## Ta2Nb7 (space group No. 12)
PET-OMAD-S (machine-learned potential) results
polycrystalline shear modulus in the Voigt-Reuss-Hill approximation: 21.91 GPa
Young's modulus E in the Hill approximation: 62.75 GPa
Hill-averaged Poisson ratio: 0.432
longitudinal sound velocity vl (polycrystalline): 4.145 km/s
S-wave velocity of the polycrystalline material: 1.436 km/s
Debye temperature derived from elastic moduli: 186.9 K

## ordered Hg0.6Zn0.4Te (space group No. 8)
Stillinger-Weber (force field) results
remark: without LO-TO splitting
highest optical phonon frequency at Γ: 263 1/cm

## C6H14N4O6 (space group No. 14), biaxial ε∥ = +1.5%, (100) plane
HSE06+D3 results
computed minimum direct band gap: 4.774 eV
strain-induced change in total energy: 0.175 meV atom⁻¹
avg. in-plane stress (+ = tension): 0.302 GPa

## C2F6O (space group No. 11)
rev-vdW-DF2 results
cell volume per atom: 12.2 A^3/atom

## Mg3Ni2PdGa3 (space group P-6)
PBEsol results
density of states within about 0.2 eV of the Fermi energy: 0.443 states/eV per atom

## GaS (space group Fm-3m), on the lattice of GaSe
PET-MAD-S 1.6 (machine-learned potential) results
polycrystalline shear modulus in the Voigt-Reuss-Hill approximation: 9.34 GPa
Young's modulus E in the Hill approximation: 25.43 GPa
C11: 31.23 GPa
C12: 30.52 GPa
C44: 29.44 GPa
Hill-averaged Poisson ratio: 0.362

## La2SnI2 (space group No. 166)
optPBE-vdW results
remark: without LO-TO splitting
highest optical phonon frequency at Γ: 147 1/cm

## Ir2PtNi (space group No. 123)
rVV10 results
density of states within about 0.2 eV of the Fermi energy: 1.359 states/eV per atom
Fermi-surface average of vF: 3.442 10⁵ m/s

## Cu8InSn2 (space group C2/m)
rev-vdW-DF2 results
remark: doubtful: it includes the strain energy of another functional's geometry
E_f: 0.07 eV/atom

## Cu3FeS4 (space group No. 121)
PBEsol results
E_f: -0.32 eV/atom

## Ga3PAs2 (space group C2/c)
HSE06 results
density of states within about 0.4 eV of the Fermi energy: 0.404 states/eV per atom

## W2VS5Te (space group No. 156), at the lattice parameters of W2ZrS5Te
HSE06+D3(BJ) results
computed energy band gap: 0.00 eV

## ordered Cd0.125Hg0.375Mg0.5S0.25Se0.75 (space group No. 8), -2% [010] uniaxial strain
r2SCAN results
electron effective mass m*: 0.11 m_0

## ScS4 (space group P4/mcc)
PBEsol results
remark: doubtful
density of states within about 0.2 eV of the Fermi energy: 0.276 states/eV per atom

## Ir2Al3 (space group No. 139)
WC results
density of states within about 0.2 eV of the Fermi energy: 0.601 states/eV per atom

## CrSn2 (space group No. 180), biaxial ε∥ = -0.75%, (0001) plane
PBEsol results
net magnetization: 0.79 μB per atom

## InSc3N4 (space group Imm2)
PBEsol results
incompressibility: 164 GPa

## VMnGaC (space group No. 187)
PET-OMat-S (machine-learned potential) results
remark: without LO-TO splitting
highest optical phonon frequency at Γ: 682 1/cm

## Pd3TeSSe4 (space group No. 156)
r²SCAN+D3(BJ) results
cell volume per atom: 20.0 A^3/atom

## wurtzite magnesium telluride, shear strain of +5.4% between the [1-100] and [11-20] directions
LDA results
directional harmonic mean hole mass ⟨1/mh*⟩⁻¹: 0.451 m_0

## MnFeCo2Ni6 (space group No. 11)
PBEsol results
cell volume per atom: 10.7 A^3/atom

## Ta3WSe6 (space group No. 146)
TM results
remark: doubtful: it includes the strain energy of another functional's geometry
E_f: -0.43 eV/atom

## Si2GeSn (space group Pmm2), +4.5% biaxial strain in the (001) plane
PET-OMAD-S (machine-learned potential) results
cell volume per atom: 24.8 A^3/atom

## C10H18Br2N4S2Sn (space group No. 2), -1.2% [010] uniaxial strain
vdW-DF2 results
remark: doubtful: the cell's symmetry or starting geometry may have kept it from a lower structure
directional harmonic mean hole mass ⟨1/mh*⟩⁻¹: 3.881 m_0